Task: estimate the LC-ωPBE-D3(BJ)/SMD//B3LYP-D4 result for the oxidative attack of aqueous H2O2, accompanied by the F⁻ ion, on the Ge–Si bond of the SiGe model cluster Ge(SiH3)2(OH)-SiH3 (stepwise oxidation mechanism, with 3 additional explicit waters, etchant as a preformed complex at 1 M) (remark: this method missed its lab check).
Answer: Gibbs energy of the fourth intermediate relative to the separated reactants (with the bond broken and nothing in its place, 25 °C) 62.2 kJ/mol, Gibbs energy of the fifth transition state relative to the separated reactants (Ge-O forms, O-O breaks and 3 H transfers, 25 °C) 99.8 kJ/mol and free energy of the product complex with respect to the isolated reactants at 25 °C -415.4 kJ mol⁻¹

Q: What does ωB97M-V/SMD//B3LYP-D4 give for the aqueous cleavage of the Si-N bond of Si(NH2)2(OH)-N(SiH3)2 (a cluster model of silicon nitride) by H2F3⁻ (3 further explicit waters, etchant at 1 mol/L, associative path) (remark: this method missed its lab check)?
A: The relative Gibbs energy of intermediate 4 (adduct, 25 °C, separated reactants taken as zero) is -8.7 kJ mol⁻¹, the ΔG(INT5, adduct) at 25 °C relative to separated reactants is -24.9 kJ mol⁻¹, the relative free energy of TS6 (Si-N scission, 25 °C, isolated reactants = 0) is -13.8 kJ mol⁻¹ and the free energy of the product complex with respect to the isolated reactants at 25 °C is -105.8 kJ mol⁻¹.